Calculated properties

[r2SCAN meta-GGA] vanadium chromium silicide VCrSi4 (space group P2): E_form = -0.34 eV/atom
[r2SCAN meta-GGA] K-Au-Hg compound KAuHg3 (space group Cmcm): E_form = -0.22 eV/atom
[r2SCAN meta-GGA] HfTa3C2 (space group P3m1): E_form = -0.69 eV/atom
[r2SCAN meta-GGA] Tc-Fe-Rh compound Tc2FeRh (space group I-4m2): E_form = 0.02 eV/atom